Simulation summary

Ga5N4P (I-4m2) (-0.5% biaxial strain in the (001) plane) was studied in SevenNet-0 (machine-learned potential), where its energy relative to the unstrained cell equals 0.320 meV/atom and its mean in-plane stress, positive in tension equals -0.762 GPa.
Within DFT (LDA), ordered GeSe0.25Te0.75 (Cm) (+5.4% shear strain between [010] and [001]) is found to have an energy relative to the unstrained cell of 14.00 meV/atom and a shear stress of 3.388 GPa.
Within MS1, RuGa2 (Fddd) (+1% biaxial strain in the (001) plane, other dimensions held) is found to have an energy relative to the unstrained cell of 4.296 meV/atom and a mean in-plane stress, positive in tension of 3.387 GPa.
Within DFT-PBEsol, YScN2 (C2/m) (-4.5% uniaxial strain along [010], other dimensions held) is found to have an energy relative to the unstrained cell of 32.59 meV/atom and a uniaxial stress, positive in tension of -18.75 GPa.
Within PET-OMat-S (machine-learned potential), ScCo3B2 (P6/mmm) (+2.25% shear strain between [11-20] and [0001]) is found to have an energy relative to the unstrained cell of 2.430 meV/atom and a shear stress of 3.349 GPa.
Within HSE06+D3(BJ), Sb4Se3 (R-3m) (+3% biaxial strain in the (0001) plane) is found to have an energy relative to the unstrained cell of 13.23 meV/atom and a mean in-plane stress, positive in tension of 2.679 GPa.
scheelite-type LuVO4 (I4_1/a) (-3.6% biaxial strain in the (110) plane, other dimensions held) was studied in MACE-MPA-0 (machine-learned potential), where its energy relative to the unstrained cell equals 31.29 meV/atom and its mean in-plane stress, positive in tension equals -12.56 GPa.
SnSc6Te10 (R-3m) (-1.5% biaxial strain in the (0001) plane) was studied in r2SCAN+D3(BJ), where its energy relative to the unstrained cell equals 3.800 meV/atom and its mean in-plane stress, positive in tension equals -1.370 GPa.
Within SevenNet-0 (machine-learned potential), Co6GaAl5 (Cmmm) (+1% biaxial strain in the (001) plane) is found to have an energy relative to the unstrained cell of 1.402 meV/atom and a mean in-plane stress, positive in tension of 1.965 GPa.
Within MACE-MPA-0 (machine-learned potential), TaCo4Al5 (P4/mmm) (+0.5% biaxial strain in the (001) plane) is found to have an energy relative to the unstrained cell of 0.565 meV/atom and a mean in-plane stress, positive in tension of 1.437 GPa.
Within MACE-MPA-0 (machine-learned potential), L10 AuCu (P4/mmm) (-4.5% biaxial strain in the (100) plane) is found to have an energy relative to the unstrained cell of 14.70 meV/atom and a mean in-plane stress, positive in tension of -2.975 GPa.
huanzalaite (MgWO4) (-1.5% uniaxial strain along [010], other dimensions held) was studied in SCAN, where its energy relative to the unstrained cell equals 2.248 meV/atom and its uniaxial stress, positive in tension equals -3.983 GPa.
TiSn3S8 (R-3m) (+1% biaxial strain in the (11-20) plane) was studied in DFT-PBEsol, where its energy relative to the unstrained cell equals 0.984 meV/atom and its mean in-plane stress, positive in tension equals 0.914 GPa.
TiTaPt2AlCu3 (Pmm2) (-1% biaxial strain in the (001) plane) was studied in MACE-MPA-0 (machine-learned potential), where its energy relative to the unstrained cell equals 1.450 meV/atom and its mean in-plane stress, positive in tension equals -1.626 GPa.
Within PET-OMat-S (machine-learned potential), TiCo2Si6 (P-3m1) (-3% biaxial strain in the (11-20) plane, other dimensions held) is found to have an energy relative to the unstrained cell of 26.93 meV/atom and a mean in-plane stress, positive in tension of -10.88 GPa.
Within GFN1-xTB (tight binding), In6PAs5 (C222) (+2% biaxial strain in the (100) plane) is found to have an energy relative to the unstrained cell of 3.221 meV/atom and a mean in-plane stress, positive in tension of 0.924 GPa.
Within hybrid DFT (HSE06), YPd5Al4 (P4/mmm) (+0.75% uniaxial strain along [100]) (remark: doubtful: differences from other cells or methods may come from unequal k-meshes, smearings or other settings) is found to have an energy relative to the unstrained cell of 0.156 meV/atom and a uniaxial stress, positive in tension of 0.292 GPa.
Within SCAN, Mg2ZrPbO6 (R3) (+2% biaxial strain in the (0001) plane) is found to have an energy relative to the unstrained cell of 8.994 meV/atom and a mean in-plane stress, positive in tension of 6.248 GPa.
Ga4NAs3 (Cm) (+2.25% shear strain between [010] and [100]) was studied in GFN1-xTB (tight binding), where its energy relative to the unstrained cell equals 0.841 meV/atom and its shear stress equals 0.577 GPa.
Within DFT-PBEsol, B7As3Sb4 (R3) (-3.6% biaxial strain in the (0001) plane) (remark: doubtful: two programs disagree under PBEsol) is found to have an energy relative to the unstrained cell of 43.15 meV/atom.
Within DFT (r2SCAN), bixbyite In2O3 (-1.5% biaxial strain in the (111) plane) is found to have an energy relative to the unstrained cell of 5.201 meV/atom and a mean in-plane stress, positive in tension of -4.039 GPa.
Within rev-vdW-DF2, SrGe2I6 (C2/m) (+2% biaxial strain in the (001) plane) is found to have an energy relative to the unstrained cell of 2.186 meV/atom and a mean in-plane stress, positive in tension of 0.460 GPa.
V5Pd (C2/m) (-2.25% biaxial strain in the (001) plane) was studied in DFT (r2SCAN) (remark: doubtful), where its energy relative to the unstrained cell equals 13.91 meV/atom.
Rb2TaNbO6 (Imm2) (+3.38% shear strain between [010] and [100]) was studied in DFT-PBEsol, where its energy relative to the unstrained cell equals 4.861 meV/atom and its shear stress equals 3.474 GPa.
ordered Hg0.75Zn0.25S0.5Te0.5 (P3m1) (+1.2% biaxial strain in the (0001) plane) was studied in Stillinger-Weber (force field), where its energy relative to the unstrained cell equals 2.006 meV/atom and its mean in-plane stress, positive in tension equals 0.960 GPa.
C14 Laves phase TaCo2 (+1.5% uniaxial strain along [11-20]) was studied in SevenNet-l3i5 (machine-learned potential), where its energy relative to the unstrained cell equals 1.819 meV/atom and its uniaxial stress, positive in tension equals 3.056 GPa.
Within PET-OMAD-S (machine-learned potential), BaSr2Ti3O9 (P4/mmm) (+1% biaxial strain in the (100) plane) is found to have an energy relative to the unstrained cell of 2.541 meV/atom and a mean in-plane stress, positive in tension of 3.333 GPa.
SiC2N4 (Pn-3m) (+3% biaxial strain in the (001) plane, other dimensions held) was studied in WC, where its energy relative to the unstrained cell equals 24.00 meV/atom and its mean in-plane stress, positive in tension equals 5.581 GPa.
IrCo2 (P-3m1) (+2.4% biaxial strain in the (0001) plane, other dimensions held) was studied in MACE-MPA-0 (machine-learned potential), where its energy relative to the unstrained cell equals 27.07 meV/atom and its mean in-plane stress, positive in tension equals 13.51 GPa.
Within DFT-PBEsol, Sr2AlNbO6 (P4/mmm) (-1% uniaxial strain along [001]) is found to have an energy relative to the unstrained cell of 1.006 meV/atom and a uniaxial stress, positive in tension of -2.626 GPa.
ordered MgSe0.5S0.5 (P-4m2) (-1% uniaxial strain along [100]) was studied in DFT-PBEsol, where its energy relative to the unstrained cell equals 0.368 meV/atom and its uniaxial stress, positive in tension equals -0.480 GPa.
Within MACE-MPA-0 (machine-learned potential), PtNi2In4 (R-3m) (+3% uniaxial strain along [0001]) is found to have an energy relative to the unstrained cell of 2.646 meV/atom and a uniaxial stress, positive in tension of 1.412 GPa.